Calculated properties

| crystal | system | theory | remark | shift of the vacuum level from the unmodified surface, relative to the potential deep in the slab [eV] |
|---|---|---|---|---|
| H-adsorbed monolayer MoS2 at a coverage of 2.9 H nm⁻² | periodic surface cell, 1.40 nm² in area | rev-vdW-DF2//r2SCAN+rVV10 | - | -0.12 |
| fluorinated rutile SnO2(110) (4.7 terminal F/nm², 4.7 bridging F/nm²) after replacement of 1.6 O/nm² with 2 F each | periodic surface cell, 1.29 nm² in area | rev-vdW-DF2//r2SCAN+rVV10 | a rebuilt layer, which a real surface needn't reach; sensitive to the slab's thickness | -0.37 |
| InP (110) surface, bare before adsorption, with 4.1 × 10¹⁴ Cl atoms/cm² adsorbed | periodic surface cell, 1.47 nm² in area | HSE06//r2SCAN+rVV10 | a rebuilt layer, which a real surface needn't reach; r2SCAN+rVV10 missed its lab check on level shifts | 1.38 |
| β-Si3N4(0001) with 6.0 OH and 6.0 NH per nm², in which Cl has replaced 6.0 OH per nm² | periodic surface cell, 1.50 nm² in area | HSE06//r2SCAN+rVV10 | the starting surface has a lower form | -0.13 |
| AlN(10-10), with one OH on each top Al and one H on each top N, after adsorbing 6.5 HCl per nm² | periodic surface cell, 0.93 nm² in area | HSE06//r2SCAN+rVV10 | a rebuilt layer, which a real surface needn't reach; the starting surface has a lower form | 0.75 |
| wurtzite ZnO(0001), hydroxylated (5.6 bridging OH nm⁻²), after HCl uptake of 1.8 nm⁻² | periodic surface cell, 1.08 nm² in area | RPBE//r2SCAN+rVV10 | a rebuilt layer, which a real surface needn't reach; the polar slab has an unscreened field | 1.40 |
| initially bare anatase TiO2(101), after replacing 1.7 O per nm² by S | 1.16 nm² cell | RPBE//r2SCAN+rVV10 | - | 0.34 |
| initially clean (0001) facet of α-phase Al2O3 with HF adsorbed to a surface density of 15.3 × 10¹⁴ molecules/cm² | periodic surface cell, 1.37 nm² in area | RPBE//r2SCAN+rVV10 | a rebuilt layer, which a real surface needn't reach | 1.18 |
| Br-adsorbed Si(100) (θ = 13.5 Br/nm², clean starting surface: p(2×2), buckled dimers) | periodic surface cell, 1.18 nm² in area | RPBE//r2SCAN+rVV10 | a rebuilt layer, which a real surface needn't reach; r2SCAN+rVV10 missed its lab check on level shifts | 0.53 |
| initially bare bixbyite In2O3(111), after replacing 1.7 O per nm² by S | periodic surface cell, 1.78 nm² in area | r2SCAN+rVV10 | - | 0.31 |
| initially bare MgO(100), after replacing 11.4 O per nm² by 2 F each | 1.41 nm² cell | r2SCAN+rVV10 | a rebuilt layer, which a real surface needn't reach; the slab may be too thin | 1.04 |
| initially bare Ge(100), with buckled dimers (p(2×2)), after adsorbing 4.7 HCl per nm² | 1.28 nm² cell | r2SCAN+rVV10 | a rebuilt layer, which a real surface needn't reach; this method missed its lab check on level shifts | 0.99 |
| initially bare monoclinic ZrO2 (-111) surface after exchanging 5.3 O nm⁻² for 2 Br apiece | periodic surface cell, 1.33 nm² in area | r2SCAN+rVV10 | a rebuilt layer, which a real surface needn't reach | 1.95 |
| GaN(0001) with 75% of the surface Ga atoms terminated by NH2 and 25% by NH3, after replacement of 1.0 NH2/nm² with F | periodic surface cell, 1.05 nm² in area | rev-vdW-DF2//r2SCAN+rVV10 | the polar slab has an unscreened field | 0.19 |
| hydroxylated m-HfO2(-111) (2.3 terminal and 2.3 bridging OH nm⁻²) after exchange of 1.5 OH nm⁻² for F | periodic surface cell, 1.31 nm² in area | r2SCAN+rVV10 | - | 0.17 |
| initially bare α-quartz SiO2(0001), closed by siloxane bridges, after replacing 4.9 O per nm² by 2 F each | 1.44 nm² cell | rev-vdW-DF2//r2SCAN+rVV10 | a rebuilt layer, which a real surface needn't reach | 0.54 |
| 4H-SiC(0001), with one H on each top Si atom, after replacing 6.1 H per nm² by F | periodic surface cell, 0.98 nm² in area | HSE06//r2SCAN+rVV10 | on the hexagonally stacked one of this polytype's two terraces; r2SCAN+rVV10 missed its lab check on level shifts | 1.23 |
| a rearranged form of hydroxylated hexagonal La2O3(0001), with OH, after adsorbing 3.3 HF per nm² | 1.20 nm² cell | rev-vdW-DF2//r2SCAN+rVV10 | a rebuilt layer, which a real surface needn't reach | 0.36 |
| GaAs (110) surface, bare before adsorption, with 1.5 × 10¹⁴ Cl atoms/cm² adsorbed | periodic surface cell, 1.35 nm² in area | r2SCAN+rVV10 | this method missed its lab check on level shifts | 0.42 |
| a rearranged form of amorphous InGaZnO4 with OH, after replacing 1.7 OH per nm² by Br | 1.16 nm² cell | rev-vdW-DF2//r2SCAN+rVV10 | one patch of a glass that a learned potential made | 0.60 |
| Si0.5Ge0.5(100)-(2×1) with one H per dimer atom, after Cl substitution of 6.5 H per nm² | periodic surface cell, 1.23 nm² in area | RPBE//r2SCAN+rVV10 | one random arrangement of the alloy; r2SCAN+rVV10 missed its lab check on level shifts | 1.27 |
| hydroxylated bixbyite Y2O3(111) (3.1 bridging OH nm⁻²) after exchange of 2.1 OH nm⁻² for Cl | periodic surface cell, 1.94 nm² in area | r2SCAN+rVV10 | - | 1.28 |